Q: What does r2SCAN give for C on O's site near the interface of amorphous SiO2 on amorphous InGaZnO4 (1.7 Å into the amorphous InGaZnO4 from interface 1) (remark: one site in one model; shallow levels aren't counted; includes a wider rearrangement of the stack; its depth differs with its charge)?
A: The charge state stable throughout the band gap of amorphous InGaZnO4 is 6 e.